Calculated properties

We ran optB88-vdW on the (11-20) surface of KN3 [R-3m] (6.2 Å film) and found that its surface formation energy is 0.29 J/m².

When Te substituting for Se (next to 4 Mg) in Mg4PbSe5 [Imm2] (2.86% Te) is calculated with HSE06, the unit-cell parameter a is 4.272 Å, the lattice constant b is 22.17 Å, the c is 6.086 Å, the ⟨d⟩ from the doped site to its 4 NNs is 2.771 Å and the volume change per atom is 0.723 %.

We ran GGA-PBEsol on intermetallic MnFe$_2$Co$_2$Ni$_7$ [P4/mmm] and found that its electronic DOS in a window of about ±0.4 eV centered on the Fermi energy is 0.948 states/eV per atom, its spin polarization near E$_F$ is -20.36 % and its maximum atom-resolved spin moment is 3.113 μ_B.

We ran SOGGA on a (10$\bar{1}$0)-oriented film of rubidium lithium chromium iodide (Rb$_2$LiCrI$_6$) (approximately 14 Å thick, indexed in the unit cell of the ordered structure) and found that its E$_{vac}$ − E$_{CBM}$ is 3.92 eV.

When tantalum tungsten nitride (TaWN) [P4/nmm] is calculated with MACE-MPA-0 (machine-learned potential), the average volume per atom is 12.4 Å^3/atom.

We ran PET-MAD-S 1.6 (machine-learned potential) on intermetallic HfAg$_4$Zn$_5$ [P4/mmm] (remark: without LO-TO splitting) and found that its highest phonon wavenumber at q = 0 (without LO–TO splitting) is 181 cm^-1.

We ran v2-sregTM on an Ag$_{\mathrm{Mn}}$ center in sodium manganese titanium sulfide (Na$_2$MnTiS$_4$) [P2/m] (site fraction 1/4) and found that its electronic DOS in a window of about ±0.4 eV centered on the Fermi energy is 0.311 states/eV per atom, its spin polarization near E$_F$ is 12.69 %, its M$_{tot}$ per cell is 4.533 μ_B and its maximum atom-resolved spin moment is 4.127 μ_B.

When the (100) surface plane of titanium tin nitride (Ti$_3$Sn$_2$N$_5$) [C2/m] (thickness t = 20.0 Å) is calculated with GGA-PBEsol, the workfunction is 3.82 eV.

We ran r2SCAN+D3(BJ) on an In$_{\mathrm{B}}$ center in c-BN (site fraction 1/27) (remark: doubtful: it includes the strain energy of another functional's geometry) and found that its substitution energy is 10.34 eV.

We ran GGA-PBEsol on a neutral v$_{\mathrm{Pd}}$ center (next to 12 Pd) in intermetallic MoPd$_4$ [R$\bar{3}$m] (35-site supercell, μ_Pd at the Pd-rich limit) and found that its energy of formation is 1.59 eV.

We ran HSE06 on a neutral Al vacancy (site 2 of 2) in InGa5Al2N8 [P-42m] (32-atom cell) (remark: doubtful: the k-mesh, or the interpolation on it, may be too coarse) and found that its calculated widest gap in the density of states around E$_F$ is 1.389 eV, its calculated electronic gap between occupied and empty levels is 0.000 eV, its M$_{tot}$ per cell is 1 μ_B and its maximum atom-resolved spin moment is 0.192 μ_B.

When the (101) surface plane of intermetallic Hf$_2$IrCo$_2$ [P4/mbm] (thickness t = 9.1 Å) is calculated with r²SCAN (remark: doubtful), the electronic DOS in a window of about ±0.2 eV centered on the Fermi energy is 0.800 states/eV per atom.

When the (10-10) surface of BaRh2In [P63/mmc] (8.0 Å film) is calculated with HISS, the calculated E$_{gap}$ is 0.00 eV.

When the (100) surface plane of intermetallic Pt$_2$PdNi$_6$ [P4$_2$/mnm] (thickness t = 11.5 Å) is calculated with optPBE-vdW, the workfunction is 5.00 eV.

We ran GGA-PBEsol on Ti7VMo4Co4 [Amm2] (middle pair) and found that its electronic DOS in a window of about ±0.4 eV centered on the Fermi energy is 0.828 states/eV per atom and its pair interaction energy (negative = attractive) is 0.017 eV.

When Ba4PtPdBr2 [P2/m] is calculated with HSE06, the electronic DOS in a window of about ±0.4 eV centered on the Fermi energy is 0.486 states/eV per atom.

We ran LDA on Al6 As1 N5 [P31m] and found that its electron effective mass is 0.28 m0.

When molybdenum tungsten silicide (Mo$_4$W$_2$Si$_3$) [C2] is calculated with r²SCAN, the enthalpy of formation is 0.38 eV per atom.

We ran HSE06 on a neutral Ag-on-Sb antisite in RbNaAgSb [P21/m] (32-atom cell) (remark: doubtful) and found that its calculated widest gap in the density of states around E$_F$ is 0.431 eV, its M$_{tot}$ per cell is 0.250 μ_B and its maximum atom-resolved spin moment is 0.013 μ_B.

We ran rMS-RPBEl on the (100) surface plane of indium aluminum phosphide (InAl$_4$P$_5$) [I$\bar{4}$] (thickness t = 4.4 Å) (remark: doubtful: it includes the strain energy of another functional's geometry) and found that its surface formation energy is 1.10 J/m².

When the (010) surface plane of Cu1 Ge1 O3 [P2$_1$/c] (thickness t = 6.8 Å) is calculated with SevenNet-l3i5 (machine-learned potential), the surface formation energy is 0.65 J/m².

When the (11$\bar{2}$0) surface plane of gold indium antimonide (AuIn$_4$Sb) [R$\bar{3}$m] (thickness t = 4.6 Å) is calculated with HSE12s, the calculated E$_{gap}$ is 0.00 eV.

We ran LDA on Na2CdBr4 [Cmmm] and found that its average volume per atom is 26.9 Å^3/atom.

When the (010) surface plane of intermetallic HfCo$_6$Zn$_5$ [Cmmm] (thickness t = 12.2 Å) is calculated with GGA-PBEsol, the surface formation energy is 2.13 J/m².